Calculated properties

r2SCAN+rVV10 gives initially clean Ag(111) after adsorption of 1.2 H atoms per nm² (0.86 nm^2 surface supercell) a ⟨q_Bader⟩ before modification, surface Ag sites taking up 1 added H of -0.02 e, a mean QTAIM (Bader) atomic charge of surface Ag in the modified surface, 1 added H attached of 0.07 e, a pre-modification average Ag–Ag back-bond distance (bonds that remain unbroken) at surface Ag sites that bind 1 added H of 2.882 Å and a post-modification average Ag–Ag back-bond distance (unbroken bonds) at surface Ag sites with 1 added H of 2.901 Å.

r2SCAN+rVV10 gives Ge(111), with one Cl on each top Ge atom, after adsorbing 1.6 Cl per nm² (1.25 nm² cell) (remark: a rebuilt layer, which a real surface needn't reach) a mean Bader charge of lifted surface Ge bonded to 1 Cl from the added atoms, before modification of -0.01 e, a mean Bader charge of lifted surface Ge bonded to 1 Cl from the added atoms, after modification of 0.63 e, an average length of the intact Ge–Ge back bonds before surface modification, for a lifted surface Ge that binds 1 added Cl of 2.436 Å and an average length of the intact Ge–Ge back bonds after surface modification, for a lifted surface Ge bonded to 1 added Cl of 2.509 Å.

r2SCAN+rVV10 gives the RuAl(110) surface carrying 8.0 adsorbed nitrogen atoms per nm², with no adsorbates beforehand (1.00 nm^2 surface supercell) (remark: a rebuilt layer, which a real surface needn't reach; r2SCAN+rVV10's magnetism here may be an artefact) a ⟨q_Bader⟩ before modification, surface Ru sites taking up 1 added N of -1.88 e, a mean QTAIM (Bader) atomic charge of surface Ru in the modified surface, 1 added N attached of -0.80 e, an avg. Ru-Al back bond length, surface before modification, intact bonds, surface Ru with 1 added N of 2.575 Å and a mean Ru–Al back-bond length after modification, intact back bonds of surface Ru bonded to 1 added N of 2.652 Å.

r2SCAN+rVV10 gives the previously adsorbate-free (001) face of monoclinic-phase WO₃ in which 0.9 oxygen atoms per nm² have been exchanged for sulfur (1.08 nm^2 surface supercell) a ⟨q_Bader⟩ before modification, surface W sites taking up 1 added S of 3.12 e, a mean QTAIM (Bader) atomic charge of surface W in the modified surface, 1 added S attached of 2.79 e, an avg. W-O back bond length, surface before modification, intact bonds, surface W with 1 added S of 2.007 Å and a mean W–O back-bond length after modification, intact back bonds of surface W bonded to 1 added S of 2.011 Å.

r2SCAN+rVV10 gives initially bare α-Al2O3(1-102), after replacing 12.3 O per nm² by S (1.22 nm^2 surface supercell) (remark: a rebuilt layer, which a real surface needn't reach) a ⟨q_Bader⟩ before modification, surface Al sites taking up 1 added S of 2.59 e, a mean QTAIM (Bader) atomic charge of surface Al in the modified surface, 1 added S attached of 2.54 e, an avg. Al-O back bond length, surface before modification, intact bonds, surface Al with 1 added S of 1.923 Å and a mean Al–O back-bond length after modification, intact back bonds of surface Al bonded to 1 added S of 1.818 Å.

r2SCAN+rVV10 gives initially bare anatase TiO₂(001) after replacing 7.0 O per nm² with S (1.28 nm^2 surface supercell) (remark: the starting surface has a lower form) a ⟨q_Bader⟩ before modification, surface Ti sites taking up 2 added S of 2.29 e, a mean QTAIM (Bader) atomic charge of surface Ti in the modified surface, 2 added S attached of 2.09 e, an avg. Ti-O back bond length, surface before modification, intact bonds, surface Ti with 2 added S of 1.932 Å and a mean Ti–O back-bond length after modification, intact back bonds of surface Ti bonded to 2 added S of 1.943 Å.

r2SCAN+rVV10 gives a rearranged form of bare β-Si3N4(0001), after adsorbing 12.0 H per nm² (1.50 nm² cell) (remark: a rebuilt layer, which a real surface needn't reach) a ⟨q_Bader⟩ before modification, surface N sites taking up 1 added H of -2.34 e, a mean QTAIM (Bader) atomic charge of surface N in the modified surface, 1 added H attached of -1.99 e, an avg. N-Si back bond length, surface before modification, intact bonds, surface N with 1 added H of 1.745 Å and a mean N–Si back-bond length after modification, intact back bonds of surface N bonded to 1 added H of 1.716 Å.